Calculations on the [NbO(C2HO4)(C2O4)(H2O)2] species in an aqueous medium (distorted pentagonal bipyramidal, singlet, ligand bound by 4 carboxyl O, protonated at carboxyl O; ligand, in any protonation state: oxalate) with ωB97M-V/SMD//B3LYP-D4 with no outer waters yield an intrinsic atomic orbital charge on Nb of 1.83 e, an intrinsic atomic orbital charge on the C2HO4 ligand of -0.52 e, an intrinsic atomic orbital charge on the C2O4 ligand of -1.21 e, a mean intrinsic atomic orbital charge per water ligand of 0.22 e, an intrinsic atomic orbital charge on the oxo ligand of -0.55 e and an intrinsic atomic orbital charge on the most positive H of 0.453 e. With ωB97M-V/SMD//B3LYP-D4 with no outer waters, we obtain for the [NbO(HSO4)(SO4)(H2O)3] species in an aqueous medium (pentagonal bipyramidal, singlet, ligand bound by 3 sulfuryl O, protonated at sulfuryl O; ligand, in any protonation state: sulfate) an intrinsic atomic orbital charge on Nb of 1.81 e, an intrinsic atomic orbital charge on the SO4 ligand of -1.17 e, an intrinsic atomic orbital charge on the hydrogen sulfate ligand of -0.8 e, an intrinsic atomic orbital charge on the oxo ligand of -0.53 e, a mean intrinsic atomic orbital charge per water ligand of 0.23 e and an intrinsic atomic orbital charge on the most positive H of 0.460 e.